Computed values

At the HSE06 ΔSCF on r2SCAN+rVV10 geometries level, a surface O atom (bonded to Hf, and to V of the adsorbate; accepting an H bond from O; level with the adsorbate-free surface's top heavy atom) beside the adsorbed product of the step O-H* + VO(OiPr)3 → O-VO(OiPr)2* + iPrOH on OH-terminated m-HfO2(-111) (terminal OH: 2.3 nm⁻², bridging OH: 2.3 nm⁻²) (coverage 0.76 per nm²) (remark: its lab check passed, but had no case like this; the product may have lower forms) shows a binding energy E_b of the oxygen 1s level with respect to the vacuum level of the surface without adsorbates (calibrated to one measured line) of 535.48 eV and an E_B(O 1s) − E_B(substrate O 1s) of 0.29 eV.

According to r2SCAN+rVV10, the reaction N-Ti(C5H5)(NMe2)2* + NH3 → N-Ti(C5H5)(NH2)(NMe2)* + HNMe2 (co-reactant's ligand exchange; following N-H* + TiCp(NMe2)3 → N-Ti(C5H5)(NMe2)2* + HNMe2; the grafted Ti is bonded to one N of the surface) on TiN(111) where the next N layer is entirely NH (0.93 nm² cell) (remark: this method missed its lab check on barriers; a higher saddle may lie on the way) has a barrier height referenced to the adsorbed state of 1.14 eV, an apparent activation energy (TS relative to the separated reactants) of 0.70 eV and an E_a,rev (from adsorbed products) of 1.01 eV.

According to r2SCAN meta-GGA, hexagonal molybdenum monophosphide (MoP) (space group P-6m2) (WC-type structure, in tension along [0001], other stresses relaxed) (remark: past the first instability in r2SCAN) has a ΔV/V_0 at 32.5% tensile strain of 6.3 %, a ΔV/V_0 at 35% tensile strain of 7.1 %, a ΔV/V_0 at 37.5% tensile strain of 7.7 %, a ΔV/V_0 at 40% tensile strain of 8.3 % and a ΔV/V_0 at 42.5% tensile strain of 8.9 %.

According to r2SCAN meta-GGA, interstitial H in amorphous In-Sn-Zn oxide (In:Sn:Zn = 3:1:2) (mean over sites) (remark: a learned potential made the glass; not checked against measurements) has a lowest single-hop barrier for proton transfer to another O, charge +1 of 0.60 eV.

According to DD-PBE0 on HSE06 geometries, a lithium substitutional on aluminum neighboring a scandium substitutional on aluminum (LiAl–ScAl) in aluminium nitride (AlN) (charge 0, spin 1, about Cs symmetry, nucleus: N with 2 Al at 1.83 Å, 1 Li at 1.96 Å and 1 Sc at 2.02 Å, 3.17 Å from the atom with the most spin) has an isotropic ¹⁴N hfcc of 5.92 MHz, a nitrogen-14 anisotropic hyperfine parameter (A∥ − a)/2 of 3.91 MHz, a quadrupolar coupling constant C_Q for nitrogen-14 of -1.43 MHz and a net unpaired spin inside the atomic Voronoi polyhedron of 0.178 electrons.

According to r2SCAN meta-GGA, a lithium substitutional on zinc neighboring a lithium substitutional on zinc (LiZn–LiZn) in monoclinic indium gallium zinc oxide (InGaZnO4) (space group P2/m) (with its cations ordered, net spin 0 μB at charge 0 and 1 μB at charge -1, in a metastable form at charge -1) (remark: one vibration describes it poorly; less sure for a partly filled level; one charge would lose its carrier to a band; from an extrapolated curve; such barriers missed their lab check, and real ones can be far lower) has a hole capture barrier E_b (classical, CCD, initial charge state q = -1) of 1.22 eV.

According to RPBE on r2SCAN geometries, tin diffusing by the vacancy mechanism in hexagonal niobium diboride (NbB2) (space group P6/mmm) (on Nb's site, paired with a vacancy of Nb) (remark: not checked against measurements; activation energies built on it missed their lab check) has a migration energy in the (001) plane of 4.79 eV, an upper bound on the 3D migration barrier of 7.73 eV and a highest transition-state energy among the impurity hops, referenced to the ground-state impurity–vacancy complex of 0.91 eV.

At the r2SCAN ΔSCF level, an aluminum substitutional on germanium neighboring an oxygen vacancy (AlGe–VO) in α-quartz germanium oxide (space group P3121) (charge +1, atom: O with 1 Al at 1.70 Å and 1 Ge at 1.71 Å, 1.7 Å from the defect) (remark: such values missed their lab check) shows an O 1s core-level binding energy shift from the defect-free crystal of -0.40 eV, an O 1s initial-state CLS vs. defect-free bulk of -0.68 eV and a screening contribution to the O 1s binding-energy shift with respect to the pristine crystal of 0.28 eV.

According to HSE06 + one-dimensional multiphonon theory, a boron substitutional on silicon neighboring a phosphorus substitutional on silicon (BSi–PSi) in low quartz (silicon(IV) oxide) (net spin 1 μB at charge -1 and 0 μB at charge -2, in a metastable form at charge -1) (remark: one charge is never the lowest (negative U); the pair isn't bound at some charges; one vibration describes it poorly; the repulsion is overstated; such values missed their lab check badly, and real capture can be far faster) has a direct multiphonon electron capture cross-section at 300 K, charge state -1 of 3.5e-21 cm², a direct multiphonon electron capture cross-section at 150 K, charge state -1 of 1.7e-23 cm², a direct multiphonon electron capture cross-section at 450 K, charge state -1 of 4.8e-20 cm², a C_n (300 K, direct multiphonon capture, defect charge q = -1 before capture) of 5.8e-14 cm³/s and a thermal activation energy of σ_n near 300 K, electron capture at q = -1 of 0.18 eV.

At the HSE06//r2SCAN+rVV10 level, 0.9 HF nm⁻² on initially bare 4H-SiC(11-20) (1.07 nm² cell) (remark: r2SCAN+rVV10 missed its lab check on level shifts) shows a valence band maximum of the slab's upper half relative to vacuum of -5.99 eV and a local LUMO energy in the slab's upper half (vacuum level as zero) of -4.41 eV.

At the r2SCAN+rVV10 level, isolated Zr atom on substrate-free 1T-PtS2 single layer with a cross-layer S vacancy pair on nearest-neighbour top and bottom sites (where it lands, in a periodic sheet of 46 atoms) shows a top filled electronic level, measured from the vacuum level on the side where the atom sits of -5.68 eV and an ε_LUMO relative to E_vac on the atom's side of -4.43 eV.

At the DD-PBE0 on HSE06 geometries level, a gallium substitutional on hafnium neighboring a tantalum substitutional on hafnium (GaHf–TaHf) in ordered Hf0.5Zr0.5O2 (space group Pc) (polar orthorhombic phase, Hf and Zr in alternate (001) planes, charge +1, spin 1/2, about C1 symmetry, nucleus: Ga with 6 O at 1.97 to 2.05 Å, part of the defect, 2.02 Å from the atom with the most spin) (remark: a lower, rearranged state exists; the isotropic part lacks core polarization) shows an isotropic hyperfine parameter a(⁶⁹Ga) of -82.3 MHz and a dipolar hyperfine coupling T(⁶⁹Ga) (A∥ = A_iso + 2T) of 0.84 MHz.